formula & symmetry & functional & result \\
\hline
Mg2Zn4S5Te & #143 & PET-OMAD-S (machine-learned potential) & G_VRH 23.53 GPa; VRH-averaged elastic modulus E 62.70 GPa; stiffness matrix element C11 97.82 GPa; stiffness matrix element C12 51.13 GPa; stiffness matrix element C13 40.44 GPa; stiffness matrix element C33 102.1 GPa \\
Ca2AlNbO6 & #225 & r²SCAN & G_VRH 115.5 GPa; VRH-averaged elastic modulus E 288.5 GPa; stiffness matrix element C11 348.6 GPa; stiffness matrix element C12 113.4 GPa; stiffness matrix element C44 114.1 GPa \\
ordered InP0.25As0.75 & #38 & PET-OMAD-S+D3(BJ) (machine-learned potential) & G_VRH 26.38 GPa; VRH-averaged elastic modulus E 69.28 GPa; Hill-averaged Poisson ratio 0.313; theoretical Vickers hardness (H_v, empirical model) 3.984 GPa; longitudinal wave velocity of the polycrystalline aggregate 4.173 km s⁻¹; polycrystalline transverse sound velocity 2.177 km s⁻¹ \\
Ti3Co3Si2Ge & #174 & MACE-MPA-0 (machine-learned potential) & G_VRH 75.17 GPa; VRH-averaged elastic modulus E 198.8 GPa; stiffness matrix element C11 264.7 GPa; stiffness matrix element C12 121.7 GPa; stiffness matrix element C13 165.9 GPa; stiffness matrix element C33 243.9 GPa \\